r²SCAN gives ordered WGe₀.₅Si₁.₅ (space group I4₁md) (+2% uniaxial deformation along [001]) a N(E) within ~0.4 eV of E_F of 0.142 states/eV per atom, a ΔE vs. the undeformed cell of 7.996 meV atom⁻¹ and a uniaxial stress (tension positive) of 9.022 GPa.
revPBE predicts that Ta4BC (space group I422) has a N(E) within ~0.4 eV of E_F of 0.433 states/eV per atom.
GGA-PBE predicts that Nb₂C (diniobium carbide) (space group Pnma) (+1.6% uniaxial deformation along [010]) has a N(E) within ~0.4 eV of E_F of 0.476 states/eV per atom.
DFT-LDA gives MoS₂ (molybdenum disulphide) (space group Pa3̄) (under 1.5 GPa pressure) a N(E) within ~0.4 eV of E_F of 1.008 states/eV per atom, a spin polarization ratio near the Fermi energy of 1.27 % and a highest spin moment of any atom of 0.523 μ_B.
GGA-PBEsol gives Hf₂Nb₂Mo₂C₅ (space group Cm) (under biaxial strain of +0.8% in the (001) plane) a N(E) within ~0.4 eV of E_F of 0.353 states/eV per atom, a ΔE vs. the undeformed cell of 2.230 meV atom⁻¹ and a mean in-plane stress σ_∥ (positive = tensile) of 3.797 GPa.
optB88-vdW predicts that Y-123 (YBa₂Cu₃O₇) (remark: doubtful) has a N(E) within ~0.4 eV of E_F of 0.297 states/eV per atom.
LAK predicts that cubic scandium dodecaboride (under biaxial strain of -2.25% in the (110) plane) has a N(E) within ~0.4 eV of E_F of 0.073 states/eV per atom, a ΔE vs. the undeformed cell of 15.58 meV atom⁻¹ and a mean in-plane stress σ_∥ (positive = tensile) of -14.25 GPa.
GGA-PBEsol gives HfSn₃Se₈ (space group P4̄m2) a N(E) within ~0.4 eV of E_F of 0.263 states/eV per atom.
GGA-PBE predicts that HfTa₃O₈ (space group C2/m) (at the lattice parameters of HfTi₃O₈) has a N(E) within ~0.4 eV of E_F of 0.491 states/eV per atom.
r2SCAN+D3(BJ) predicts that ordered ZrSe₁.₂₅S₀.₇₅ (space group Cm) (at the lattice parameters of Mo₄Se₅S₃) has a N(E) within ~0.4 eV of E_F of 0.364 states/eV per atom.
r2SCAN+rVV10 gives Nb₃VC₃Si (space group P3m1) (-3% uniaxial deformation along [11̄00]) a N(E) within ~0.4 eV of E_F of 0.479 states/eV per atom.
GFN1-xTB (tight binding) gives Nb₃MoS₇Se (space group P3m1) (under biaxial strain of +1% in the (0001) plane) a N(E) within ~0.4 eV of E_F of 0.746 states/eV per atom, a ΔE vs. the undeformed cell of 1.768 meV atom⁻¹ and a mean in-plane stress σ_∥ (positive = tensile) of 1.408 GPa.
r²SCAN gives ordered Ta₀.₅Nb₀.₅WS₂Se₂ (space group P6̄m2) (+1.6% (0001) biaxial strain, out-of-plane dimension fixed) a N(E) within ~0.4 eV of E_F of 0.395 states/eV per atom.
r²SCAN predicts that VNbO4 (space group Pc) (-0.8% biaxial strain in the (001) plane) has a N(E) within ~0.4 eV of E_F of 0.252 states/eV per atom, a spin polarization ratio near the Fermi energy of 89.21 % and a highest spin moment of any atom of 1.724 μ_B.
LDA+SOC gives WMoN2 (space group P-6m2) a N(E) within ~0.4 eV of E_F of 0.460 states/eV per atom.
PBE+rVV10L gives CoGe₂ (cobalt digermanide) (space group Cmce) a N(E) within ~0.4 eV of E_F of 0.407 states/eV per atom.
GGA-PBE predicts that Mn5Ga3Al2 (space group C2/m) (spins alternating (010) planes) has a N(E) within ~0.4 eV of E_F of 0.750 states/eV per atom, a highest spin moment of any atom of 2.839 μ_B and an E − E_FM (FM-initialized reference) of 90.76 meV per Mn atom.
GGA-PBE gives Ba₃FeN₃ (space group P6₃/m) a N(E) within ~0.4 eV of E_F of 0.295 states/eV per atom and a highest spin moment of any atom of 1.349 μ_B.
r²SCAN predicts that Hf₃Ti₂MoN₆ (space group Pm) (-2.4% (010) biaxial strain, out-of-plane dimension fixed) has a N(E) within ~0.4 eV of E_F of 0.352 states/eV per atom and a mean in-plane stress σ_∥ (positive = tensile) of -17.91 GPa.
PW91 gives CsCl-type MnHg (space group Pm-3m) a N(E) within ~0.4 eV of E_F of 0.616 states/eV per atom and a highest spin moment of any atom of 3.756 μ_B. Measurements on it find an ordered moment of 3.7 μB (powder, for Mn, neutron diffraction).
WC gives Pb₂Au₃Sb₃O₈ (space group R32) a N(E) within ~0.4 eV of E_F of 0.378 states/eV per atom.
GGA-PBE gives ordered Zr₀.₅Ti₀.₅H (space group Pmm2) a N(E) within ~0.4 eV of E_F of 0.646 states/eV per atom.
GGA-PBEsol predicts that In6P2As3Sb (space group P3m1) has a N(E) within ~0.4 eV of E_F of 0.452 states/eV per atom.
GGA-PBEsol predicts that ordered Zr₀.₅Ti₀.₅N (space group C2/m) has a N(E) within ~0.4 eV of E_F of 0.379 states/eV per atom.
r²SCAN predicts that W₅MoN₆ (space group Imm2) (under biaxial strain of +1.5% in the (001) plane) has a N(E) within ~0.4 eV of E_F of 0.387 states/eV per atom, a ΔE vs. the undeformed cell of 10.72 meV atom⁻¹ and a mean in-plane stress σ_∥ (positive = tensile) of 10.96 GPa.
GGA-PBEsol gives Hf₃Mo₃C₂N₄ (space group P3̄m1) (under 20 GPa pressure) a N(E) within ~0.4 eV of E_F of 0.431 states/eV per atom.
GGA-PBEsol gives monoclinic cobalt diantimonide (space group P2₁/c) a N(E) within ~0.4 eV of E_F of 0.307 states/eV per atom.
DFT-LDA gives Ge2Sc2Te5 (space group P-3m1) (P-3m1 order with 0% unlike pairs) a N(E) within ~0.4 eV of E_F of 0.527 states/eV per atom.
GGA-PBE predicts that TiPt3Al8 (space group C222) (on the lattice of TiCu3Al8) has a N(E) within ~0.4 eV of E_F of 0.475 states/eV per atom.
vdW-DF-cx gives Sn₄Si₄C₅Ge₃ (space group P3m1) a N(E) within ~0.4 eV of E_F of 0.150 states/eV per atom.
GGA-PBEsol gives ordered WGe₀.₅Si₀.₅O₄ (space group Cmm2) a N(E) within ~0.4 eV of E_F of 0.280 states/eV per atom.
r²SCAN gives RuRhAl₂ (space group Pm) a N(E) within ~0.4 eV of E_F of 0.309 states/eV per atom and a total energy with respect to the P2/m structure of -3.66 meV atom⁻¹.